When a free-standing 1.18 nm diameter [111] nanowire of Mo (Im-3m) (19 atoms per repeat, 300 K, current along the wire) is calculated with PBEsol on rescaled r2SCAN geometries (remark: not checked against measurements), the ballistic conductance is 19.5 G₀, the Sharvin conductance per unit cross section GSh/A is 1.40 ×10¹⁵ S/m², the per-area ballistic conductance ratio (G/A)/(G/A)_bulk is 1.09 and the σ/σ_bulk in the constant relaxation time approximation with τ = τ_bulk is 0.717.

When a junction of two C11b-phase MoSi2(110) electrodes with interfacial F at an areal density of 11.3 atoms nm⁻² (bottom layer named first, in-plane close-packed directions parallel) is calculated with LAK + Landauer transport (remark: the same calculation in r2SCAN missed its lab check on sharp joins of pure metals; an idealized interface; sensitive to the cell, as the crystal has few channels), the AR is 685 fΩ m², the mean electron reflection probability is 98.6 % and the Landauer–Büttiker conductance per unit area is 0.001440 ×10¹⁵ S/m².

When an intermediate (INT) between the reactants VOCl3 + BH3 and the addition product VH(BH2O)Cl3 in the gas phase (singlet, both breaking and forming bonds present) is calculated with PBE0-D3(BJ)//ωB97X-D3(BJ) (remark: not checked against measurements), the enthalpy minus the summed enthalpies of the isolated reactants, all at 298 K is -47.3 kJ/mol.

We ran r2SCAN+rVV10 on a heterostructure of monolayer MoS2 on polar monolayer CuGaP2Se6 (2×2 MoS2 overlayer on the face opposite Cu of a 1×1 polar layer strained to match it, polarization directed away from the overlayer) (remark: not checked against measurements) and found that its calculated band gap is 1.3 eV.

We ran r2SCAN+rVV10 + harmonic transition-state theory on rescaled r2SCAN geometries and vibrations on F hopping between interstitial positions in tantalum nitride (TaN) (P-62m) (migration through the N site with F kicking out its occupant, in the [001] direction of maximum diffusivity, 1 bar F2 atmosphere, extrapolated from infinite dilution without compound formation) (remark: not checked against measurements; a lower path may have been missed; beyond the dilute limit, so only a formal value) and found that its base-10 logarithm of the permeability in atoms per meter per second at 100 °C is -27.4, its base-10 logarithm of the permeability in atoms per meter per second at 400 °C is -7.2 and its base-10 logarithm of the permeability in atoms per meter per second at 800 °C is 2.3.

We ran r²SCAN on an In atom (bonded to 5 O; 3.99 Å from the defect) at an O vacancy (charge 0; the missing O was bonded to 2 In and 1 Zn; nearest metals Zn at 1.7 Å, In at 1.8 Å, In at 2.2 Å, Zn at 2.7 Å and Zn at 3.1 Å) in InGaZnO4 in the amorphous phase (remark: such values missed their lab check, which had only other elements; a learned potential made the glass) and found that its C_Q (e²qQ/h) of ¹¹⁵In is 323 MHz and its quadrupolar asymmetry parameter ηQ is 0.39.

We ran r2SCAN+rVV10 on an F atom (in C2HF3O2; bonded to C; one of 3 alike) of reacted CF3COOH (inserted into a surface Si-Si bond) on 2×1-reconstructed Si(100) slab with both atoms of every dimer singly Cl-terminated (surface coverage 0.85 nm⁻²) (remark: other products may be lower) and found that its length of the F–C bond is 1.35 Å and its height relative to the topmost heavy atom of the surface before adsorption is 1.6 Å.

When the Ni interstitial (Ni_i) in rock-salt magnesium oxide is calculated with HSE06 (remark: a lower state may be missing; this method missed its lab check on levels), the zero-phonon transition energy for hole capture by the q = 0 defect is 4.27 eV, the E_rel (h⁺ capture at q = 0) is 1.41 eV, the average phonon energy ⟨ħω⟩ for hole trapping at a defect of charge 0 is 62 meV, the crossing-point barrier for nonradiative multiphonon hole capture by the center in charge state 0 is 1.45 eV, the PL band maximum ħω_max for radiative capture of a VBM hole in charge state 0 is 2.86 eV and the PL band width W(300 K) for hole capture by the 0 state is 0.76 eV.

We ran ωB97M-V//ωB97X-D3(BJ) on gaseous CClI (name: chloroiodomethylene) and found that its vertical ionization potential is 9.27 eV and its IP_ad is 8.59 eV.

We ran optB86b-vdW on an antiparallel bilayer of HfSe2 on ZrSe2 midway between AbC AcB and AbC BaC stacking (sites lettered from the bottom, anions in capitals, strained to a common lattice) (remark: not checked against measurements) and found that its Δφ (electrostatic potential in vacuum, above minus below) is 39.5 mV.

When Al substituting for Ti in amorphous Ti47N33O20 (mean across local environments, one per site) is calculated with r²SCAN (remark: not checked against measurements; a learned potential made the glass; sites were chosen for an easy hop of the host's atom), the vacancy-mediated migration barrier into an adjacent Ti vacancy is 0.39 eV.

When a free-standing (100) film of 6 cation layers cut from polar orthorhombic (Pca21) ZrO2 (polar axis c, with 2 HCl taken up on each face per 26 Å² cell) is calculated with HSE06 on r2SCAN+rVV10 geometries (remark: not checked against measurements), the surface energy σ (mean of both faces, relative to the crystal and free HCl at 0 K) is 0.0 J m-2, the total energy referenced to the bulk monoclinic (P21/c) crystal and isolated HCl molecules at T = 0 K is 59.2 meV per cation, the polymorph energy of the bulk from which the slab was cut, measured from the monoclinic (P21/c) bulk is 62.7 meV per cation and the mean HCl uptake energy per molecule, relative to the adsorbate-free film (negative if downhill) is -1.114 eV.

When bis(ethylbenzene)molybdenum adsorbed on a full inhibitor layer of aniline (bound by aniline → C6H6N* + ½ H2; 2.0 per nm²), less one molecule per cell, on bare W(110) (1.48 nm² cell, gas at 10 Pa) is calculated with transition-state theory on r2SCAN+rVV10 (remark: not checked against measurements; a structure isn't fully relaxed; with estimated vibrations), the base-10 logarithm of the equilibrium fractional coverage of the intact adsorbate at 250 °C, without reactions is 0.0.

We ran RPBE//r2SCAN+rVV10 on the etch step *Al + *OH + HF(g) + H2O(g) → *Al-F + H2O(g) + H2O(g) (HF turning OH into H2O, with H2O as the proton's relay) on amorphous Al2O3 surface bearing 7.2 OH per square nanometre (1.11 nm² surface cell) (remark: not checked against measurements; a better way to the gas may need less; a lower path may exist; one patch of a glass that a learned potential made; the surface is metastable, as it has a lower form) and found that its effective barrier including desorption, defined as the largest rise from any state to a later state is 0.36 eV.

When tetrakis(tert-butoxo)hafnium adsorbed on a full inhibitor layer of butanal (bound by butanal → C4H8O*; 0.9 per nm²) on amorphous Si3N4 with 4.3×10¹⁴ cm⁻² NH2 and 4.3×10¹⁴ cm⁻² NH (1.16 nm² supercell) is calculated with rev-vdW-DF2//r2SCAN+rVV10 (remark: not checked against measurements; crowded by its periodic images; one patch of a glass that a learned potential made; the slab has a lower form), the molecular ΔE_ads (negative for binding) is -1.23 eV.

We ran rev-vdW-DF2 on CHNH on Al/Co-terminated CoAl(110) and found that its intra-adsorbate N–H bond length is 1.03 Å.